Computed values

crystal; space group; system; theory; result
ordered Hg0.5Cd0.5Te; P-4m2, No. 115; -; r2SCAN meta-GGA; ion-clamped dielectric constant (r²SCAN) 10.74
Sb2Te2S; Pnma, No. 62; (201)-oriented surface; r²SCAN+rVV10; surface formation energy 0.27 J/m2
Ni3Zn22; C2/m, No. 12; -; r2SCAN meta-GGA; heat of formation -0.13 eV/atom
MnCoGe4; I4/m; -; r2SCAN meta-GGA; V/N 15.1 Å3/atom
AuSn2; Pbca; (001) surface; RPBE; RPBE ΔE_ads(*H) 0.45 eV
Sn3GeO5; P21, No. 4; -; r2SCAN meta-GGA; calculated bandgap 1.88 eV
RuSi31; Cm, No. 8; -; r2SCAN meta-GGA; heat of formation 0.05 eV/atom
Zr3Te2S4; P-3m1; (0001) surface; r2SCAN meta-GGA; surface formation energy 0.03 J/m2
Sc2Ge; Pnma; -; r²SCAN+rVV10; "elastic shear modulus 46 GPa; elastic modulus 114 GPa"
η-MgZn2; -; (10-11)-oriented surface; r2SCAN meta-GGA; surface formation energy 1.03 J/m2
CsBiHgTe3; Cmcm, No. 63; -; G0W0 from r²SCAN; bandgap calculated with G0W0 1.22 eV
InGeSe3; P-31m, No. 162; -; r2SCAN meta-GGA; bulk modulus 23 GPa